Calculated properties

tetragonal BaTiO$_3$ with an oxygen vacancy at a 180° domain wall on the (100) plane, a and b locked to those of SrTiO$_3$, defect with q = +2 at (0.5, 0, 0.5) (non-polar parent cell, fractional), A$_{wall}$ = 65 Å² per defect
functional: HSE06 on r2SCAN+rVV10 geometries
remark: not checked against measurements; uncorrected for its images' field, which can attract the wall
energy of attraction between the defect and the domain wall (negative if they repel): 0.002 eV
magnitude of ΔE between the domains on either side of the wall: 0.001 eV

Y in place of Hf at the 180° domain wall on (010) in polar orthorhombic (Pca21) Hf0.5Zr0.5O2, with the tetragonal pattern reversed and the polar layers in register, which is locally Pbca, cations ordered in planes that alternate along c, at +1% biaxial strain across the polar axis, charge -1, defect at (0, 0, 0) of the non-polar parent's cell, one defect per 53 Å² of wall
functional: HSE06 on r2SCAN+rVV10 geometries
remark: not checked against measurements; uncorrected for its images' field, which can attract the wall
energy of attraction between the defect and the domain wall (negative if they repel): 0.055 eV
magnitude of ΔE between the domains on either side of the wall: 0.001 eV

V_O at the 180° domain wall parallel to (010) in the polar orthorhombic Pca2₁ phase of Hf$_{0.5}$Zr$_{0.5}$O$_2$, with the tetragonal pattern reversed and the polar layers in register, which is locally Pbca, cations ordered in planes that alternate along c, at +1% biaxial strain across the polar axis, charge +2, defect at (0.25, 0.25, 0.25) of the non-polar parent's cell, 4-fold O site, one defect per 53 Å² of wall
functional: r2SCAN on r2SCAN+rVV10 geometries
remark: not checked against measurements; uncorrected for its images' field, which can attract the wall
energy of attraction between the defect and the domain wall (negative if they repel): 0.003 eV
magnitude of ΔE between the domains on either side of the wall: 0.078 eV

Mg_Al–V_N complex at the 180° (10$\bar{1}$0) domain wall in wurtzite AlN, zigzag IDB* with a defect of charge +2 per 93 Å² of wall, located at (0.333, 0.667, 0) and (-0.333, 0.333, 0) in non-polar parent coordinates
functional: r2SCAN on r2SCAN+rVV10 geometries
remark: not checked against measurements; uncorrected for its images' field, which can attract the wall
energy of attraction between the defect and the domain wall (negative if they repel): 0.576 eV
magnitude of ΔE between the domains on either side of the wall: 0.000 eV

aluminum replacing hafnium paired with a vacancy of oxygen at the 180-degree domain wall on (100) in polar orthorhombic (Pca21) HfO$_2$, tetragonal mode preserved across the wall, polar layers in registry, q = +1, defect pair at (0, 0, 0) and (0.25, -0.25, -0.25) in the nonpolar parent cell, 3-fold coordinated O site, one pair per 51 Å² of wall
functional: PBEsol on r2SCAN+rVV10 geometries
remark: not checked against measurements; the wall slides freely from some places; the fixed cell favours places midway through a step; the wall is held partway through a step, so it depends on the defects' spacing; uncorrected for its images' field, which can attract the wall
energy of attraction between the defect and the domain wall (negative if they repel): 0.302 eV

Sc_Al–V_N complex at the 180° (10$\bar{1}$0) domain wall in wurtzite AlN, zigzag IDB* with a defect of charge +1 per 93 Å² of wall, located at (0.333, 0.667, 0) and (0.667, 0.333, 0) in non-polar parent coordinates
functional: r2SCAN on r2SCAN+rVV10 geometries
remark: not checked against measurements; uncorrected for its images' field, which can attract the wall
energy of attraction between the defect and the domain wall (negative if they repel): 0.236 eV
magnitude of ΔE between the domains on either side of the wall: 0.000 eV

silicon replacing hafnium paired with a vacancy of oxygen at the 180-degree domain wall on (010) in polar orthorhombic (Pca21) HfO$_2$, tetragonal mode flipped at the wall with zero polar-layer shift (local Pbca stacking), total defect charge 0, sites (0, 0, 0) and (0.25, -0.25, -0.25) of the nonpolar prototype cell, 3-fold O site, areal pair density 1/(53 Å²)
functional: r2SCAN+rVV10
remark: not checked against measurements; the defect partly reverses its neighbours
energy of attraction between the defect and the domain wall (negative if they repel): -0.023 eV
magnitude of ΔE between the domains on either side of the wall: 0.029 eV

Hf substituting for Al at the 180° domain wall on (21$\bar{3}$0) in wurtzite AlN, IDB* wall with kinks 2½ cells apart that move as it steps, under +4% biaxial strain transverse to the polar axis, one defect of charge +1 per 83 Å² of wall
functional: r2SCAN+rVV10
remark: not checked against measurements; uncorrected for its images' field, which can attract the wall
energy of attraction between the defect and the domain wall (negative if they repel): 0.133 eV
magnitude of ΔE between the domains on either side of the wall: 0.000 eV

Ta in place of Li at the 180° domain wall on (11-20) in R3c LiTaO3, the Y wall, charge +4, defect at (0.25, 0.25, 0.25) of the non-polar parent's rhombohedral cell, one defect per 81 Å² of wall
functional: LDA on r2SCAN+rVV10 geometries
remark: not checked against measurements; the periodic cell distorts the wall's potential step; uncorrected for its images' field, which can attract the wall
energy of attraction between the defect and the domain wall (negative if they repel): 0.034 eV
magnitude of ΔE between the domains on either side of the wall: 0.001 eV

N in place of O at the 180° domain wall on (010) in polar orthorhombic (Pca21) ZrO2, with the tetragonal pattern reversed and the polar layers in register, which is locally Pbca, charge -1, defect at (0.25, 0.75, 0.25) of the non-polar parent's cell, 3-fold O site, one defect per 54 Å² of wall
functional: HSE06 on r2SCAN+rVV10 geometries
remark: not checked against measurements; uncorrected for its images' field, which can attract the wall
energy of attraction between the defect and the domain wall (negative if they repel): 0.064 eV
magnitude of ΔE between the domains on either side of the wall: 0.001 eV

tetragonal PbTiO$_3$ with a lead vacancy at a 180° domain wall on the (100) plane, a and b locked to those of SrTiO$_3$, defect with q = -2 at (0, 0, 0) (non-polar parent cell, fractional), A$_{wall}$ = 65 Å² per defect
functional: r2SCAN+rVV10
remark: not checked against measurements; uncorrected for its images' field, which can attract the wall
energy of attraction between the defect and the domain wall (negative if they repel): 0.191 eV
magnitude of ΔE between the domains on either side of the wall: 0.001 eV

substitutional Sn on the Ti site at the (101)-oriented head-to-tail 90° domain wall of tetragonal PbTiO$_3$, 0 charge state, defect on the (0.5, 0.5, 0.5) site of the nonpolar parent phase's unit cell, one defect for every 89 Å² of wall
functional: LDA on r2SCAN+rVV10 geometries
remark: not checked against measurements
energy of attraction between the defect and the domain wall (negative if they repel): 0.138 eV
magnitude of ΔE between the domains on either side of the wall: 0.001 eV

C in place of N at the 180° domain wall on (10-10) in wurtzite AlN, the zigzag inversion boundary IDB*, at -2% biaxial strain across the polar axis, charge -1, one defect per 92 Å² of wall
functional: r2SCAN+rVV10
remark: not checked against measurements; uncorrected for its images' field, which can attract the wall
energy of attraction between the defect and the domain wall (negative if they repel): 0.041 eV
magnitude of ΔE between the domains on either side of the wall: 0.000 eV

Sc_Ga–O_N pair at the 180° (21$\bar{3}$0) domain wall in wurtzite GaN, an IDB* broken by a kink at every 2.5 cells, which steps forward by shifting these kinks along, carrying one defect of charge +1 on every 87 Å² of wall, placed at (0.333, 0.667, 0) and (-0.333, 0.333, 0) in the cell of the non-polar parent
functional: PBEsol on r2SCAN+rVV10 geometries
remark: not checked against measurements; uncorrected for its images' field, which can attract the wall
energy of attraction between the defect and the domain wall (negative if they repel): 0.278 eV
magnitude of ΔE between the domains on either side of the wall: 0.000 eV

Sc in place of Ga paired with a vacancy of N at the 180° domain wall on (10-10) in wurtzite GaN, the zigzag inversion boundary IDB*, charge +1, defect at (0.333, 0.667, 0) and (0.333, 0.667, -0.5) of the non-polar parent's cell, one defect per 99 Å² of wall
functional: r2SCAN on r2SCAN+rVV10 geometries
remark: not checked against measurements; uncorrected for its images' field, which can attract the wall
energy of attraction between the defect and the domain wall (negative if they repel): 0.404 eV
magnitude of ΔE between the domains on either side of the wall: 0.042 eV

In in place of Ga at the 180° domain wall on (21-30) in wurtzite GaN, an IDB* with a kink every 2½ cells, whose step moves those kinks, charge 0, one defect per 87 Å² of wall
functional: r2SCAN+rVV10
remark: not checked against measurements
energy of attraction between the defect and the domain wall (negative if they repel): 0.018 eV
magnitude of ΔE between the domains on either side of the wall: 0.000 eV

wurtzite AlN, 180° DW, (21$\bar{3}$0) wall plane, V_N at the wall, kinked IDB*, kink spacing 2½ cells, migrating by kink motion, charge state +1, one defect per 123 Å² of wall
functional: LDA on r2SCAN+rVV10 geometries
remark: not checked against measurements; uncorrected for its images' field, which can attract the wall
energy of attraction between the defect and the domain wall (negative if they repel): 0.222 eV
magnitude of ΔE between the domains on either side of the wall: 0.000 eV

Sc_Al–O_N pair at the 180° (21$\bar{3}$0) domain wall in wurtzite AlN, an IDB* broken by a kink at every 2.5 cells, which steps forward by shifting these kinks along, carrying one defect of charge +1 on every 82 Å² of wall, placed at (0.333, 0.667, 0) and (0.333, 0.667, 0.5) in the cell of the non-polar parent
functional: HSE06 on r2SCAN+rVV10 geometries
remark: not checked against measurements; uncorrected for its images' field, which can attract the wall
energy of attraction between the defect and the domain wall (negative if they repel): 0.157 eV
magnitude of ΔE between the domains on either side of the wall: 0.289 eV

aluminum replacing hafnium paired with a vacancy of oxygen at the 180-degree domain wall on (010) in polar orthorhombic (Pca21) Hf$_{0.5}$Zr$_{0.5}$O$_2$, charge state +1, 3-fold O site, defect positions (0, 0, 0) and (0.25, -0.25, 0.25) in the cell of the nonpolar parent phase, alternating cation layers along c, tetragonal pattern and polar-layer registry preserved, 1 defect/53 Å² of wall
functional: r2SCAN+rVV10
remark: not checked against measurements; the defect partly reverses its neighbours; the wall slides freely from some places; uncorrected for its images' field, which can attract the wall
energy of attraction between the defect and the domain wall (negative if they repel): 0.327 eV

Fe dopant on the Ti sublattice at the (100)-plane 180° domain wall in tetragonal BaTiO$_3$, a and b locked to those of SrTiO$_3$, defect with q = -1 at (0.5, 0.5, 0.5) (non-polar parent cell, fractional), A$_{wall}$ = 65 Å² per defect
functional: LDA on r2SCAN+rVV10 geometries
remark: not checked against measurements; uncorrected for its images' field, which can attract the wall
energy of attraction between the defect and the domain wall (negative if they repel): 0.005 eV
magnitude of ΔE between the domains on either side of the wall: 0.000 eV

yttrium replacing hafnium paired with a vacancy of oxygen at the 180-degree domain wall on (010) in polar orthorhombic (Pca21) HfO$_2$, tetragonal mode flipped at the wall with zero polar-layer shift (local Pbca stacking), total defect charge +1, sites (0, 0, 0) and (0.25, -0.25, 0.25) of the nonpolar prototype cell, 3-fold O site, areal pair density 1/(53 Å²)
functional: r2SCAN on r2SCAN+rVV10 geometries
remark: not checked against measurements; uncorrected for its images' field, which can attract the wall
energy of attraction between the defect and the domain wall (negative if they repel): 0.029 eV
magnitude of ΔE between the domains on either side of the wall: 0.000 eV

Ga vacancy complexed with substitutional O on the N site at the 180° (10$\bar{1}$0) domain wall in wurtzite GaN, zigzag IDB* with a defect of charge -2 per 99 Å² of wall, located at (0.333, 0.667, 0) and (-0.333, 0.333, 0) in non-polar parent coordinates
functional: PBEsol on r2SCAN+rVV10 geometries
remark: not checked against measurements; uncorrected for its images' field, which can attract the wall
energy of attraction between the defect and the domain wall (negative if they repel): 0.652 eV
magnitude of ΔE between the domains on either side of the wall: 0.000 eV

W dopant on the Ti sublattice at the (100)-plane 180° domain wall in tetragonal PbTiO$_3$, a and b locked to those of SrTiO$_3$, defect with q = +2 at (0.5, 0.5, 0.5) (non-polar parent cell, fractional), A$_{wall}$ = 65 Å² per defect
functional: r2SCAN on r2SCAN+rVV10 geometries
remark: not checked against measurements; uncorrected for its images' field, which can attract the wall
energy of attraction between the defect and the domain wall (negative if they repel): 0.039 eV
magnitude of ΔE between the domains on either side of the wall: 0.001 eV

gadolinium replacing hafnium paired with a vacancy of oxygen at the 180-degree domain wall on (010) in polar orthorhombic (Pca21) Hf$_{0.5}$Zr$_{0.5}$O$_2$, with the tetragonal pattern reversed and the polar layers in register, which is locally Pbca, cations ordered in planes that alternate along c, charge +1, defect at (0, 0, 0) and (0.25, -0.25, -0.25) of the non-polar parent's cell, 3-fold O site, one defect per 53 Å² of wall
functional: HSE06 on r2SCAN+rVV10 geometries
remark: not checked against measurements; the defect partly reverses its neighbours; the defect changes its form as the wall passes; a layer can be half reversed, so the wall's places are only nominal; the defect's form is only metastable; uncorrected for its images' field, which can attract the wall
energy of attraction between the defect and the domain wall (negative if they repel): -0.062 eV

Si substituting for Al at the 180° domain wall on (21$\bar{3}$0) in wurtzite AlN, kinked IDB*, kink spacing 2½ cells, migrating by kink motion, charge state +1, one defect per 123 Å² of wall
functional: r2SCAN on r2SCAN+rVV10 geometries
remark: not checked against measurements; uncorrected for its images' field, which can attract the wall
energy of attraction between the defect and the domain wall (negative if they repel): 0.097 eV
magnitude of ΔE between the domains on either side of the wall: 0.000 eV

Y substituting for Al at the 180° domain wall on (21$\bar{3}$0) in wurtzite AlN, kinked IDB*, kink spacing 2½ cells, migrating by kink motion, charge state 0, one defect per 123 Å² of wall
functional: LDA on r2SCAN+rVV10 geometries
remark: not checked against measurements
energy of attraction between the defect and the domain wall (negative if they repel): 0.105 eV
magnitude of ΔE between the domains on either side of the wall: 0.000 eV

gadolinium substituted on the zirconium site at the 180° domain wall on (010) in ferroelectric Pca2_1 ZrO$_2$, tetragonal order retained and polar layers in registry across the DW, defect charge -1, site (0, 0, 0) of the nonpolar reference cell, 1 defect/54 Å² of DW
functional: r2SCAN on r2SCAN+rVV10 geometries
remark: not checked against measurements; the wall slides freely from some places; uncorrected for its images' field, which can attract the wall
energy of attraction between the defect and the domain wall (negative if they repel): 0.161 eV

O substituting for N at the 180° domain wall on (21$\bar{3}$0) in wurtzite AlN, kinked IDB*, kink spacing 2½ cells, migrating by kink motion, charge state +1, one defect per 123 Å² of wall
functional: PBEsol on r2SCAN+rVV10 geometries
remark: not checked against measurements; uncorrected for its images' field, which can attract the wall
energy of attraction between the defect and the domain wall (negative if they repel): 0.138 eV
magnitude of ΔE between the domains on either side of the wall: 0.000 eV

Yb substituting for Al at the 180° domain wall on (21$\bar{3}$0) in wurtzite AlN, kinked IDB*, kink spacing 2½ cells, migrating by kink motion, charge state 0, one defect per 82 Å² of wall
functional: r2SCAN on r2SCAN+rVV10 geometries
remark: not checked against measurements
energy of attraction between the defect and the domain wall (negative if they repel): 0.044 eV
magnitude of ΔE between the domains on either side of the wall: 0.000 eV

proton bound to O at the 180° domain wall on (11-20) in R3c LiNbO3, Y-wall, charge state +1, defect site (0.625, 0.875, 0.25) in rhombohedral coordinates of the non-polar reference structure, 82 Å² wall area per defect
functional: LDA on r2SCAN+rVV10 geometries
remark: not checked against measurements; uncorrected for its images' field, which can attract the wall
energy of attraction between the defect and the domain wall (negative if they repel): 0.090 eV
magnitude of ΔE between the domains on either side of the wall: 0.002 eV

hydrogen substituted on the oxygen site at the 180° domain wall on (010) in ferroelectric Pca2_1 HfO$_2$, same tetragonal distortion in both domains, no polar-layer offset, q = +1, defect at nonpolar parent coordinates (0.25, 0.25, 0.25), 4-coordinate O site, 53 Å² of DW per defect
functional: PBEsol on r2SCAN+rVV10 geometries
remark: not checked against measurements; uncorrected for its images' field, which can attract the wall
energy of attraction between the defect and the domain wall (negative if they repel): 0.426 eV
magnitude of ΔE between the domains on either side of the wall: 0.001 eV

B in place of Hf at the 180° domain wall on (010) in polar orthorhombic (Pca21) Hf0.5Zr0.5O2, with the tetragonal pattern reversed and the polar layers in register, which is locally Pbca, cations ordered in planes that alternate along c, charge -1, defect at (0, 0, 0) of the non-polar parent's cell, one defect per 53 Å² of wall
functional: r2SCAN on r2SCAN+rVV10 geometries
remark: not checked against measurements; uncorrected for its images' field, which can attract the wall
energy of attraction between the defect and the domain wall (negative if they repel): 0.389 eV
magnitude of ΔE between the domains on either side of the wall: 0.000 eV